Computed values

With r2SCAN meta-GGA, we obtain for the (110) surface plane of ZB gallium monoarsenide (8.0 Å slab) an E$_{vac}$ − E$_{VBM}$ of 5.21 eV. Measurements on it find an ionisation energy of 5.56 eV (single crystal, (110) face, cleaved surface, photoelectric yield).
Calculations on the (10-10) surface plane of NiAs-type chromium(II) telluride (space group P6$_{3}$/mmc) (3.5 Å slab) with DFT (PBE) yield a magnetic moment of 1.99 μ_B/atom.
Calculations on a neutral As-on-Al antisite (next to 4 P) in Al4P2AsSb (space group R3m) (32-atom cell) with DFT (PBE) yield a calculated energy gap between occupied and unoccupied states of 0.172 eV.
Calculations on the neutral N vacancy (VN) (next to 3 Ge and 1 Mg) in trigonal magnesium germanium nitride (space group P3m1) (simulation box of 36 atoms) with DFT (PBEsol) yield a mean radial shift ⟨Δr⟩ of the defect's first neighbours (negative if inward) of -0.011 Å and a maximum atomic displacement in the host lattice of 0.057 Å.
Calculations on a free-standing 2D crystal of tetragonal barium tin tetrafluoride (space group P4/nmm) (2-layer) with PBEsol+D3 yield an electron affinity of 2.26 eV.
With DFT (PBE), we obtain for monoclinic Zn$_{3}$CdMg$_{2}$O$_{6}$ (space group Cm) a mean interatomic distance between zinc and its 4 nearest neighbouring atoms of 2.011 Å.
Calculations on the neutral Mg vacancy (VMg) in cubic dimagnesium silicide (space group Fm-3m) (simulation box of 24 atoms) with DFT (PBEsol) (remark: doubtful) yield a total spin moment per cell of 0.214 μ_B and a max. atomic spin moment m$_{s}$ of 0.012 μ_B.
With r2SCAN meta-GGA, we obtain for hexagonal ordered Hf$_{0.5}$Zr$_{0.5}$N (space group P-6m2) an electronic density of states near the Fermi level (within about 0.2 eV) of 0.260 states/eV per atom.